amorphous InGaO_x (In/Ga = 1/5), O atom (bonded to 1 In and 2 Ga; 3.91 Å from the defect) at interstitial H (charge -1; as H on metal; nearest metals Ga at 1.5 Å, In at 2.3 Å, Ga at 2.3 Å, Ga at 3.5 Å and Ga at 3.5 Å) | LAK on r2SCAN geometries (remark: such values missed their lab check; a learned potential made the glass; usually not the lowest form at this charge; includes a lasting rearrangement of the glass; the sign means little, as η is near 1) | ¹⁷O quadrupole coupling constant (C_Q): 4.12 MHz
amorphous In-Ga-Zn oxide (In:Ga:Zn = 3:1:1), O atom (bonded to 3 In and 1 Zn at 1.96 to 2.24 Å), defect-free, quenched sample 7 | HSE06 on r2SCAN geometries (remark: such values missed their lab check; a learned potential made the glass) | ¹⁷O quadrupole coupling constant (C_Q): -1.99 MHz
amorphous In-Zn oxide (In:Zn = 1:5), O atom (bonded to 1 In and 3 Zn at 1.96 to 2.11 Å), defect-free, quenched sample 3 | HSE06 on r2SCAN geometries (remark: such values missed their lab check; a learned potential made the glass) | ¹⁷O quadrupole coupling constant (C_Q): -2.80 MHz
amorphous In-Ga-Zn-O (In:Ga:Zn = 2:3:1), O atom (bonded to 2 In and 1 Ga; to 2 In and 2 Ga without the defect; 2.18 Å from the defect) at an O vacancy holding one H (charge -1; as H on metal; the missing O was bonded to 1 In, 1 Ga and 2 Zn; nearest metals Zn at 1.8 Å, Zn at 1.9 Å, Ga at 2.1 Å, In at 2.4 Å and In at 3.4 Å) | r²SCAN (remark: such values missed their lab check; a learned potential made the glass; metals trap two of the electrons, and in HSE06 such forms are almost never as stable as charge +1; the sign means little, as η is near 1) | ¹⁷O quadrupole coupling constant (C_Q): -3.78 MHz | EFG asymmetry parameter η: 0.95
amorphous In-Ga-Zn-O (In:Ga:Zn = 5:1:6), O atom (bonded to 3 In and 1 Zn at 1.98 to 2.30 Å), defect-free, melt-quenched sample 6 | r²SCAN (remark: such values missed their lab check; a learned potential made the glass; the sign means little, as η is near 1) | ¹⁷O quadrupole coupling constant (C_Q): 1.48 MHz | EFG asymmetry parameter η: 1
amorphous In-Zn oxide (In:Zn = 1:3), O atom (bonded to 4 Zn; 2.95 Å from the defect) at interstitial H (charge +1; as a hydroxyl; nearest metals Zn at 2.4 Å, Zn at 2.5 Å, Zn at 2.7 Å, In at 2.8 Å and Zn at 3.0 Å) | LAK on r2SCAN geometries (remark: such values missed their lab check; a learned potential made the glass) | ¹⁷O quadrupole coupling constant (C_Q): -2.13 MHz
amorphous Ga2O3, O atom (bonded to 3 Ga; 3.67 Å from the defect) at interstitial H (charge -1; as H on metal; nearest metals Ga at 1.5 Å, Ga at 2.6 Å, Ga at 3.4 Å, Ga at 3.4 Å and Ga at 3.5 Å) | HSE06 on r2SCAN geometries (remark: such values missed their lab check; a learned potential made the glass; usually not the lowest form at this charge) | ¹⁷O quadrupole coupling constant (C_Q): 5.31 MHz
a-InGaZnO4 model prepared by cooling at 3 K/ps, O atom (bonded to 2 In and 1 Zn; to 3 In and 1 Ga without the defect; 3.50 Å from the defect) at an O vacancy holding one H (charge -1; as H on metal; the missing O was bonded to 1 In, 1 Ga and 1 Zn; nearest metals Ga at 1.6 Å, In at 1.9 Å, Zn at 1.9 Å, Ga at 3.2 Å and In at 3.5 Å) | LAK on r2SCAN geometries (remark: such values missed their lab check; a learned potential made the glass; metals trap two of the electrons, and in HSE06 such forms are almost never as stable as charge +1; includes a lasting rearrangement of the glass) | ¹⁷O quadrupole coupling constant (C_Q): 3.23 MHz
amorphous In-Ga-Zn-O (In:Ga:Zn = 1:3:6), O atom (bonded to 4 Zn; 3.64 Å from the defect) at an O vacancy holding two H (charge +2; as one H on metal and a hydroxyl; the missing O was bonded to 2 Ga and 1 Zn; nearest metals Ga at 1.8 Å, Ga at 1.9 Å, Zn at 2.6 Å, Zn at 3.2 Å and Ga at 3.4 Å) | HSE06 on r2SCAN geometries (remark: such values missed their lab check; a learned potential made the glass) | ¹⁷O quadrupole coupling constant (C_Q): 2.04 MHz
amorphous InGaO_x (In/Ga = 1/2), O atom (bonded to 3 In and 1 Ga; 2.48 Å from the defect) at an O vacancy holding two H (charge 0; as two H on metals; the missing O was bonded to 2 Ga; nearest metals Ga at 1.7 Å, Ga at 1.9 Å, Ga at 2.6 Å, In at 3.4 Å and In at 3.5 Å) | HSE06 on r2SCAN geometries (remark: such values missed their lab check; a learned potential made the glass; includes a lasting rearrangement of the glass) | ¹⁷O quadrupole coupling constant (C_Q): 3.74 MHz
amorphous In-Ga-Zn-O (In:Ga:Zn = 2:1:3), O atom (neighbours Zn at 1.94 Å (which has 4 O), In at 2.04 Å (4 O), In at 2.10 Å (5 O); 3.88 Å from the defect) at interstitial H (charge -1; as H on metal; nearest metals Zn at 1.7 Å, In at 1.8 Å, Zn at 2.7 Å, Zn at 2.8 Å and Zn at 3.0 Å) | LAK on r2SCAN geometries (remark: such values missed their lab check; a learned potential made the glass; usually not the lowest form at this charge; includes a lasting rearrangement of the glass; the sign means little, as η is near 1) | ¹⁷O quadrupole coupling constant (C_Q): -3.85 MHz | EFG asymmetry parameter η: 0.93
amorphous In-Ga-Zn-O (In:Ga:Zn = 2:1:2), O atom (bonded to 1 In and 2 Zn; to 1 In, 1 Ga and 2 Zn without the defect; 2.60 Å from the defect) at interstitial H (charge +1; as a hydroxyl; nearest metals Zn at 2.3 Å, Ga at 2.5 Å, Zn at 2.5 Å, In at 2.7 Å and Ga at 2.9 Å) | HSE06 on r2SCAN geometries (remark: such values missed their lab check; a learned potential made the glass) | ¹⁷O quadrupole coupling constant (C_Q): -2.90 MHz
amorphous GaZnO_x (Ga/Zn = 1/1), O atom (bonded to 2 Ga and 1 Zn; 3.20 Å from the defect) at an O vacancy (charge 0; the missing O was bonded to 1 Ga and 3 Zn; nearest metals Zn at 1.6 Å, Zn at 1.6 Å, Zn at 1.9 Å, Ga at 2.2 Å and Ga at 3.2 Å) | r²SCAN (remark: such values missed their lab check; a learned potential made the glass) | ¹⁷O quadrupole coupling constant (C_Q): 5.53 MHz | EFG asymmetry parameter η: 0.16
amorphous GaZnO_x (Ga/Zn = 1/2), O atom (neighbours Ga at 1.81 Å (which has 4 O), Zn at 1.93 Å (4 O), Ga at 2.21 Å (5 O); 2.85 Å from the defect) at interstitial H (charge -1; as H on metal; nearest metals Zn at 1.6 Å, Zn at 1.7 Å, Ga at 2.7 Å, Zn at 3.0 Å and Ga at 3.5 Å) | HSE06 on r2SCAN geometries (remark: such values missed their lab check; a learned potential made the glass; usually not the lowest form at this charge; includes a lasting rearrangement of the glass) | ¹⁷O quadrupole coupling constant (C_Q): -5.44 MHz | EFG asymmetry parameter η: 0.78
amorphous In-Zn oxide (In:Zn = 2:1), O atom (bonded to 2 In and 2 Zn at 1.99 to 2.25 Å), defect-free, quenched sample 8 | r²SCAN (remark: such values missed their lab check; a learned potential made the glass) | ¹⁷O quadrupole coupling constant (C_Q): 4.54 MHz | EFG asymmetry parameter η: 0.34
amorphous GaZnO_x (Ga/Zn = 2/1), O atom (bonded to 2 Ga and 1 Zn; 2.60 Å from the defect) at interstitial H (charge -1; as a hydroxyl; nearest metals Zn at 2.4 Å, Ga at 2.4 Å, Ga at 2.4 Å, Zn at 2.5 Å and Ga at 2.6 Å) | LAK on r2SCAN geometries (remark: such values missed their lab check; a learned potential made the glass; metals trap two of the electrons; includes a lasting rearrangement of the glass) | ¹⁷O quadrupole coupling constant (C_Q): 4.51 MHz
amorphous In-Ga-Zn oxide (In:Ga:Zn = 4:2:3), O atom (bonded to 1 In and 2 Ga; to 2 In and 2 Ga without the defect; 3.05 Å from the defect) at an O vacancy (charge 0; the missing O was bonded to 2 In and 2 Zn; nearest metals Zn at 1.8 Å, In at 1.9 Å, Zn at 2.1 Å, In at 2.4 Å and Ga at 3.4 Å) | LAK on r2SCAN geometries (remark: such values missed their lab check; a learned potential made the glass; the sign means little, as η is near 1) | ¹⁷O quadrupole coupling constant (C_Q): -2.68 MHz
amorphous In-Ga oxide (In:Ga = 2:1), O atom (bonded to 3 In and 1 Ga; 3.77 Å from the defect) at an O vacancy (charge 0; the missing O was bonded to 3 In and 1 Ga; nearest metals In at 2.0 Å, In at 2.1 Å, In at 2.1 Å, Ga at 2.3 Å and Ga at 4.0 Å) | HSE06 on r2SCAN geometries (remark: such values missed their lab check; a learned potential made the glass; it may ionize in a larger cell) | ¹⁷O quadrupole coupling constant (C_Q): 3.01 MHz
amorphous In-Ga-Zn-O (In:Ga:Zn = 5:1:3), O atom (bonded to 2 In and 2 Zn; to 3 In and 1 Zn without the defect; 1.59 Å from the defect) at an O vacancy with one H 3.7 Å away (charge +1; as H on metal; the missing O was bonded to 3 In and 1 Zn; the metals nearest to the vacant site are Zn at 1.6 Å, In at 2.1 Å, In at 2.6 Å, Zn at 3.0 Å and In at 3.0 Å) | HSE06 on r2SCAN geometries (remark: such values missed their lab check; a learned potential made the glass) | ¹⁷O quadrupole coupling constant (C_Q): 4.40 MHz
amorphous InZnO_x (In/Zn = 1/2), O atom (bonded to 3 Zn; 2.51 Å from the defect) at an O vacancy (charge +2; the missing O was bonded to 3 Zn; nearest metals Zn at 2.1 Å, Zn at 2.2 Å, Zn at 2.8 Å, Zn at 2.8 Å and Zn at 3.2 Å) | LAK on r2SCAN geometries (remark: such values missed their lab check; a learned potential made the glass) | ¹⁷O quadrupole coupling constant (C_Q): 3.78 MHz
amorphous Ga-Zn oxide (Ga:Zn = 5:1), O atom (bonded to 3 Ga; 2.92 Å from the defect) at an O vacancy (charge +2; the missing O was bonded to 2 Ga and 2 Zn; nearest metals Ga at 2.2 Å, Ga at 2.4 Å, Zn at 2.5 Å, Zn at 2.8 Å and Ga at 3.4 Å) | HSE06 on r2SCAN geometries (remark: such values missed their lab check; a learned potential made the glass) | ¹⁷O quadrupole coupling constant (C_Q): 5.25 MHz
amorphous In-Ga-Zn-O (In:Ga:Zn = 4:1:1), O atom (bonded to 2 In and 1 Zn at 2.01 to 2.06 Å), defect-free, melt-quenched sample 6 | r²SCAN (remark: such values missed their lab check; a learned potential made the glass; the sign means little, as η is near 1) | ¹⁷O quadrupole coupling constant (C_Q): -5.67 MHz | EFG asymmetry parameter η: 0.96
amorphous In-Ga-Zn-O (In:Ga:Zn = 1:4:1), O atom (bonded to 1 In and 2 Ga at 1.81 to 2.20 Å), defect-free, melt-quenched sample 4 | HSE06 on r2SCAN geometries (remark: such values missed their lab check; a learned potential made the glass; the sign means little, as η is near 1) | ¹⁷O quadrupole coupling constant (C_Q): -4.98 MHz
amorphous In-Ga-Zn-O (In:Ga:Zn = 3:1:2), O atom (bonded to 2 In and 1 Ga; 3.34 Å from the defect) at an O vacancy holding one H (charge -1; as H on metal; the missing O was bonded to 1 In and 2 Zn; nearest metals Zn at 1.8 Å, In at 1.9 Å, Zn at 1.9 Å, In at 3.1 Å and Ga at 3.5 Å) | LAK on r2SCAN geometries (remark: such values missed their lab check; a learned potential made the glass; it may ionize in a larger cell; metals trap two of the electrons, and in HSE06 such forms are almost never as stable as charge +1) | ¹⁷O quadrupole coupling constant (C_Q): 4.24 MHz
amorphous InGaO_x (In/Ga = 1/1), O atom (bonded to 2 In and 2 Ga; 2.97 Å from the defect) at interstitial H (charge +1; as a hydroxyl; nearest metals Ga at 2.4 Å, Ga at 2.5 Å, In at 2.6 Å, In at 2.6 Å and In at 2.7 Å) | r²SCAN (remark: such values missed their lab check; a learned potential made the glass) | ¹⁷O quadrupole coupling constant (C_Q): -2.41 MHz | EFG asymmetry parameter η: 0.63
amorphous In-Ga-Zn-O (In:Ga:Zn = 1:3:2), O atom (bonded to 2 Ga and 1 Zn; 2.48 Å from the defect) at interstitial H (charge -1; as H on metal; nearest metals Zn at 1.6 Å, Ga at 1.9 Å, Ga at 2.7 Å, Zn at 2.7 Å and Zn at 3.6 Å) | LAK on r2SCAN geometries (remark: such values missed their lab check; a learned potential made the glass; usually not the lowest form at this charge) | ¹⁷O quadrupole coupling constant (C_Q): 3.87 MHz
amorphous In-Ga-Zn-O (In:Ga:Zn = 2:1:1), O atom (bonded to 2 In and 2 Zn; 2.68 Å from the defect) at an O vacancy (charge 0; the missing O was bonded to 2 In, 1 Ga and 1 Zn; nearest metals Ga at 2.2 Å, Zn at 2.2 Å, In at 2.3 Å, In at 2.6 Å and In at 3.0 Å) | LAK on r2SCAN geometries (remark: such values missed their lab check; a learned potential made the glass; includes a lasting rearrangement of the glass) | ¹⁷O quadrupole coupling constant (C_Q): 2.22 MHz
amorphous InZnO_x (In/Zn = 1/1), O atom (bonded to 1 In and 2 Zn; 3.93 Å from the defect) at an O vacancy (charge 0; the missing O was bonded to 1 In and 2 Zn; nearest metals Zn at 1.4 Å, Zn at 1.7 Å, In at 1.9 Å, Zn at 3.4 Å and Zn at 3.5 Å) | HSE06 on r2SCAN geometries (remark: such values missed their lab check; a learned potential made the glass) | ¹⁷O quadrupole coupling constant (C_Q): 5.40 MHz
amorphous In-Ga-Zn oxide (In:Ga:Zn = 3:2:1), O atom (bonded to 3 In and 1 Ga; 2.80 Å from the defect) at an O vacancy holding one H (charge +1; as H on metal; the missing O was bonded to 1 Ga and 3 Zn; nearest metals Ga at 1.8 Å, Zn at 2.1 Å, Zn at 2.4 Å, Zn at 2.5 Å and In at 3.2 Å) | HSE06 on r2SCAN geometries (remark: such values missed their lab check; a learned potential made the glass) | ¹⁷O quadrupole coupling constant (C_Q): 2.91 MHz
amorphous In-Ga-Zn-O (In:Ga:Zn = 1:1:4), O atom (bonded to 1 In and 3 Zn; 3.39 Å from the defect) at an O vacancy (charge +2; the missing O was bonded to 4 Zn; nearest metals Zn at 1.9 Å, Zn at 2.0 Å, Zn at 2.2 Å, Zn at 2.5 Å and Zn at 3.4 Å) | LAK on r2SCAN geometries (remark: such values missed their lab check; a learned potential made the glass; includes a lasting rearrangement of the glass) | ¹⁷O quadrupole coupling constant (C_Q): -1.72 MHz